Calculated properties

We ran r²SCAN on the (100) face of β-BiFeO3 (5.5-Å-thick slab) (remark: not the ground state) and found that its net magnetic moment μ is 1.0 μ_B/atom. When MgY2CrB (P4/mmm) is calculated with GGA-PBEsol, the net magnetic moment μ is 0.4 μ_B/atom. We ran GGA-PBEsol on MgSnFeF6 (C2) and found that its net magnetic moment μ is 0.4 μ_B/atom. We ran GGA-PBEsol on HfVW2O10 (Cm) and found that its net magnetic moment μ is 0.0 μ_B/atom. When a sheet of TiMn2S6 (C2/m) (1 layer) is calculated with LDA, the net magnetic moment μ is 0.6 μ_B/atom. When the (101) face of FeZn (P4/mmm) (10.5-Å-thick slab) is calculated with GGA-PBEsol, the net magnetic moment μ is 1.1 μ_B/atom. We ran LDA on NiPt2Ag5 (Cmmm) and found that its net magnetic moment μ is 0.0 μ_B/atom. We ran GGA-PBEsol on a (100)-oriented film of CePd2Si2 (around 8 angstroms thick, outermost cerium swapped out for calcium) and found that its net magnetic moment μ is 0.0 μ_B/atom. We ran r²SCAN on the (100) face of UPS (P4/nmm) (14.8-Å-thick slab) and found that its net magnetic moment μ is 0.8 μ_B/atom. We ran TM on MnNiSTe (R3m) and found that its net magnetic moment μ is 0.9 μ_B/atom. We ran HISS on the (10-10) face of hexagonal U3O8 (5.9-Å-thick slab) and found that its net magnetic moment μ is 0.2 μ_B/atom. We ran r²SCAN on the (001) face of Sc5TiIn6 (Immm) (19.9-Å-thick slab) (remark: doubtful) and found that its net magnetic moment μ is 0.3 μ_B/atom. When the (110) face of Fe3Co2Pd (P4/mmm) (3.8-Å-thick slab) is calculated with PBEsol+SOC, the net magnetic moment μ is 2.1 μ_B/atom. When the (100) face of FeSO4 (Pmn2_1) (5.9-Å-thick slab) is calculated with HISS (remark: not the ground state), the net magnetic moment μ is 0.7 μ_B/atom. When NpPt (Cmcm) is calculated with GGA-PBEsol, the net magnetic moment μ is 1.9 μ_B/atom. When the (100) surface of CaMnFeSi2 (I-4m2) (7.7 Å film) is calculated with HISS, the net magnetic moment μ is 1.2 μ_B/atom.